1. RhCo4 (space group R-3m), (10-11) surface, 6.6 Å film: PBEsol electron work function 4.67 eV
2. orthorhombic WOF<sub>3</sub> (space group Cmcm, #63), atomically thin sheet, 1 monolayer: HSEsol electron work function 5.46 eV